Calculated properties

DFT-r2SCAN gives LiCu3Fe4O12 (Im-3) a magnetic moment of 0.61 μB/atom.

DFT-r2SCAN predicts that CrAlSi (P3212) has a magnetic moment of 0.33 μB/atom.

DFT-PBEsol predicts that LiPd3 (Cmmm) has a magnetic moment of 0.00 μB/atom.

DFT-r2SCAN gives Li5Nd4LuSe2S8 (P-1) (remark: 4f moments left out) a magnetic moment of 0.00 μB/atom.

r²SCAN+rVV10 gives Pb3Al3SbSi2O14 (P321) a magnetic moment of 0.00 μB/atom.

DFT-r2SCAN predicts that thoreaulite (SnTa2O6) has a magnetic moment of 0.00 μB/atom.

DFT-r2SCAN predicts that Ti3AuH3 (Pm-3n) has a magnetic moment of 0.00 μB/atom.

DFT-r2SCAN gives K2TiSiO5 (P1) a magnetic moment of 0.00 μB/atom.